With r²SCAN, we obtain for Pd₃Tl₂Se₂ (No. 166) a density ρ of 9.89 g/cm³, a formation energy with respect to competing phases of -18 meV/atom, a cohesive energy of 3.47 eV per atom and a density of states at the Fermi level of 0.51 per eV per atom.